Computed values

formula, system, theory, remark, bond length Cl-Mo [Å], bond length Cl-Ru (to the surface) [Å], height above the adsorbate-free surface's top heavy atom [Å]
"Ru(0001), with a quarter layer of O in hcp hollows (2×2)", "Cl atom (in Cl3MoO; bonded to Mo, and to Ru of the surface; one of 2 alike) of reacted MoOCl4 (split into Cl3MoO (on O and Ru) and Cl (on Ru)), coverage 0.99 per nm²", r2SCAN+rVV10, other products may be lower, 2.48, 2.43, 1.2